Computed values

BaTeS3 (Pnma, orthorhombic), Co_Te by r2SCAN+rVV10, against HSE06's band edges → donor energy level below the bottom of the conduction band 1.91 eV, acceptor CTL w.r.t. VBM 1.20 eV, min(ET − EV, EC − ET) for the deepest defect level 1.20 eV
Y2ZrN3 (P-3m1, trigonal), (10-13) facet by r²SCAN → surface energy per unit area 1.62 J/m²
Zr2Ta4Al7 (R-3m, rhombohedral) by r²SCAN (remark: the magnetic order is undecided) → net magnetic moment μ 0.04 μB per atom
Pd3CuGa4 (R3) by r²SCAN → shear modulus 56 GPa, elastic modulus 149 GPa
Al2SiS (I-42d) by r²SCAN → E_form -0.44 eV per atom
CdIn2GeN4 (I-42m) by HSE → computed bandgap energy 1.14 eV
DyCoSi2 (Cmcm, orthorhombic), (1 1 0) facet, NSP calculation by r²SCAN → work function 3.32 eV
In3AlO6 (R-3, rhombohedral), gap: HSE06, wavelength: 589, thickness: 500 by r2SCAN+rVV10 with independent particles and HSE06's gap, where absorption reaches 1 per μm (remark: by direct transitions alone, 0.53 eV above the indirect gap) → photon energy at which the absorption coefficient reaches 1 μm⁻¹ 3.93 eV